{"compound": "aqueous [Au(H2O)4]³⁺", "system": "square planar, singlet", "method": "ωB97M-V/SMD//B3LYP-D4 with no outer waters", "lowest Wiberg index between gold and an aqua ligand": 0.41, "max Wiberg BO for Au–aqua bonds": 0.42}